amorphous InGaZnO_x (In/Ga/Zn molar ratio 10/1/1), H atom (of a hydroxyl; nearest O at 0.966 and 2.52 Å; its O has In at 2.14 Å (which has 5 O), In at 2.17 Å (6 O)) at interstitial H (charge +1; as a hydroxyl; nearest metals In at 2.8 Å, Zn at 2.8 Å, In at 2.9 Å, Ga at 3.4 Å and In at 3.7 Å)
functional: DFT-r2SCAN
remark: such values missed their lab check, which had only other elements; a learned potential made the glass; includes a lasting rearrangement of the glass
NQCC C_Q for ²H: 0.300 MHz
EFG asymmetry parameter η: 0.07

amorphous In-Zn oxide (In:Zn = 1:3), H atom (neighbours Zn at 1.60 Å (which has 2 O), Zn at 1.70 Å (3 O); nearest O at 2.17 and 2.61 Å) at an O vacancy with one H 2.5 Å away (charge -1; as H on metal; the missing O was bonded to 1 In and 3 Zn; the metals nearest to the vacant site are Zn at 1.5 Å, Zn at 1.7 Å, In at 2.1 Å, Zn at 2.1 Å and Zn at 3.1 Å)
functional: DFT-r2SCAN
remark: such values missed their lab check, which had only other elements; a learned potential made the glass; it may ionize in a larger cell; metals trap two of the electrons, and in HSE06 such forms are almost never as stable as charge +1
NQCC C_Q for ²H: 0.064 MHz
EFG asymmetry parameter η: 0.44

amorphous Ga-Zn oxide (Ga:Zn = 2:1), H atom (neighbours Ga at 1.63 Å (which has 4 O), Zn at 1.65 Å (3 O); nearest O at 2.55 and 2.60 Å) at an O vacancy holding one H (charge -1; as H on metal; the missing O was bonded to 2 Ga and 1 Zn; nearest metals Zn at 1.8 Å, Ga at 1.8 Å, Ga at 2.4 Å, Ga at 3.0 Å and Ga at 3.2 Å)
functional: DFT-r2SCAN
remark: such values missed their lab check, which had only other elements; a learned potential made the glass; it may ionize in a larger cell; metals trap two of the electrons
NQCC C_Q for ²H: 0.093 MHz
EFG asymmetry parameter η: 0.26

amorphous oxide of Ga and Zn in the atomic ratio 1:5, H atom (of a hydroxyl; nearest O at 0.983 and 1.89 Å; its O has Zn at 1.95 Å (which has 4 O), Zn at 2.00 Å (4 O)) at interstitial H (charge +1; as a hydroxyl; nearest metals Zn at 2.4 Å, Zn at 2.6 Å, Zn at 3.1 Å, Ga at 3.1 Å and Zn at 3.1 Å)
functional: DFT-r2SCAN
remark: such values missed their lab check, which had only other elements; a learned potential made the glass
NQCC C_Q for ²H: 0.240 MHz
EFG asymmetry parameter η: 0.09

amorphous oxide of Ga and Zn in the atomic ratio 5:1, H atom (neighbours Zn at 1.67 Å (which has 3 O), Ga at 1.78 Å (4 O); nearest O at 2.37 and 2.56 Å) at an O vacancy holding one H (charge -1; as H on metal; the missing O was bonded to 2 Ga and 1 Zn; nearest metals Ga at 1.4 Å, Ga at 1.8 Å, Zn at 2.8 Å, Ga at 3.2 Å and Ga at 3.3 Å)
functional: LAK on r²SCAN geometries
remark: such values missed their lab check, which had only other elements; a learned potential made the glass; metals trap two of the electrons; the sign means little, as η is near 1
NQCC C_Q for ²H: 0.042 MHz
EFG asymmetry parameter η: 0.97

amorphous oxide of In and Ga in the atomic ratio 1:1, H atom (neighbours Ga at 1.59 Å (which has 4 O), In at 2.01 Å (5 O); nearest O at 2.37 and 2.54 Å) at an O vacancy with one H 3.2 Å away (charge -1; as H on metal; the missing O was bonded to 3 In and 1 Ga; the metals nearest to the vacant site are Ga at 1.7 Å, In at 1.8 Å, In at 2.5 Å, Ga at 3.6 Å and Ga at 3.7 Å)
functional: HSE06 on r²SCAN geometries
remark: such values missed their lab check, which had only other elements; a learned potential made the glass; metals trap two of the electrons, and in HSE06 such forms are almost never as stable as charge +1
NQCC C_Q for ²H: 0.076 MHz
EFG asymmetry parameter η: 0.16

amorphous InGaZnO_x (In/Ga/Zn molar ratio 3/2/1), H atom (of a hydroxyl; nearest O at 0.979 and 1.95 Å; its O has Ga at 1.82 Å (which has 4 O), In at 2.20 Å (4 O)) at interstitial H (charge -1; as a hydroxyl; nearest metals Ga at 2.4 Å, In at 2.8 Å, In at 3.0 Å, In at 3.2 Å and Ga at 3.2 Å)
functional: DFT-r2SCAN
remark: such values missed their lab check, which had only other elements; a learned potential made the glass; it may ionize in a larger cell; metals trap two of the electrons, and in HSE06 such forms are almost never as stable as charge +1; includes a lasting rearrangement of the glass
NQCC C_Q for ²H: 0.253 MHz
EFG asymmetry parameter η: 0.06

amorphous oxide of Ga and Zn in the atomic ratio 1:1, H atom (of a hydroxyl; nearest O at 0.983 and 1.90 Å; its O has Ga at 1.98 Å (which has 5 O), Zn at 2.08 Å (5 O), Zn at 2.25 Å (5 O)) at interstitial H (charge +1; as a hydroxyl; nearest metals Zn at 2.5 Å, Ga at 2.5 Å, Zn at 2.5 Å, Zn at 2.6 Å and Ga at 2.8 Å)
functional: HSE06 on r²SCAN geometries
remark: such values missed their lab check, which had only other elements; a learned potential made the glass; includes a lasting rearrangement of the glass
NQCC C_Q for ²H: 0.242 MHz
EFG asymmetry parameter η: 0.03